Computed values

* HgBeS2 (Cm): hybrid DFT (HSE06) calculated minimum direct band gap 2.123 eV
* trigonal Al1 B2 N3 (P3m1), pressure: 2.5 GPa: hybrid DFT (HSE06) calculated minimum direct band gap 5.721 eV